DFT results

compound, symmetry, system, method, remark, energy relative to its best terrace site [eV]
NiAl, Pm-3m, "atomic C adsorbate on the (110)-oriented surface, bulk-terminated stepped (5 4 -1) surface, step edge along [1-11], terrace width 10.5 Å, one C per 9.9 Å of step length, step site coordinated to 1 Ni and 1 Al at the foot of the step plus 1 Ni and 1 Al on the terrace", RPBE on rescaled PBEsol geometries, not checked against measurements, 0.25
TiN, Fm-3m, "atomic F adsorbate on the (100)-oriented surface, (501) vicinal without reconstruction, 10.5 Å wide terraces separated by steps running along [010], step-bound F with bonds to 1 edge Ti and 1 Ti at the bottom of the step, F–F spacing 8.4 Å along the step", RPBE on rescaled PBEsol geometries, not checked against measurements, -0.73